* titanite-type CaGe2O5 in C2/c, No. 15, at a pressure of 16 GPa: Hartree-Fock median energy of the optical transitions 23.16 eV
* ScB3N4 in P-43m, No. 215, ordered, space group P-43m: HSE calculated band gap 4.22 eV
* CuMoO4 (copper(II) molybdate) in C2/c, No. 15: rVV10 energy of formation -1.59 eV/atom; vs observed: CuMoO4 (P-1): formation enthalpy = -225 kcal/mol (298 K)
* hexagonal dilithium peroxide in P63/mmc, No. 194: GGA-PBEsol hole mass (harmonic mean over directions) 2.781 m_e
* FeBaSbO6 in P312, No. 149, ferromagnetic order: HSE calculated band gap 2.51 eV
* SrCa2MoN4 in Pmn21, at 2 GPa: GGA-PBEsol volume 16.6 Å³/atom
* C6H4ClNO2 in P1, No. 1, at a pressure of 4 GPa: DD-r²SCANH calculated smallest direct gap 5.403 eV
* Nb3B4 in Immm, No. 71, +2.4% (010) biaxial strain, out-of-plane dimension fixed: PET-MAD-S 1.6 (machine-learned potential) energy relative to the unstrained cell 21.12 meV/atom, mean in-plane stress, positive in tension 13.19 GPa